Computed values

Ti6O (010) surface (Cmmm, orthorhombic), slab thickness = 8.1 Å by DFT-PBEsol → near-Fermi-level density of states (DOS, window half-width ≈ 0.2 eV) 1.438 states/eV per atom
Ga6Al2P3As5 (Pm, monoclinic), neutral As vacancy (site 2 of 5), supercell of 32 atoms by DFT-HSE06 (remark: doubtful) → net spin magnetization integrated over the cell 0.000 Bohr magnetons, highest spin moment of any atom 0.001 Bohr magnetons
Sn2Ge2S3Se5 (P3m1, trigonal), neutral Sn-on-Ge antisite (next to 6 Se), supercell of 36 atoms by ωB97X → computed widest band gap in the vicinity of the Fermi level 5.197 eV, computed energy gap between occupied and unoccupied states 5.197 eV
Nb2TiSiC4 (P3m1) by r2SCAN-L → near-Fermi-level density of states (DOS, window half-width ≈ 0.4 eV) 0.442 states/eV per atom
Nb4BC (Fdd2, orthorhombic) by DFT-r2SCAN → crystallographic density Dx 7.558 g/cm3, mean NN distance 2.184 Å, a 10.01 Å, b 11.05 Å, unit-cell edge length c 6.268 Å, average distance from C to its 6 nearest neighbors 2.203 Å
YInSe2 (11-20) surface (R3m, rhombohedral), slab thickness = 4.0 Å by EV93 → computed band-gap energy 2.23 eV
AgBSe2, Ga on the B site in a sheet, site fraction 1/8 by DFT-r2SCAN (remark: doubtful) → valence band maximum below the vacuum level 5.74 eV
Ga8AsP3Sb4 (C2/m, monoclinic) by MACE-MPA-0 (machine-learned potential) → cell volume per atom 20.6 Å³ per atom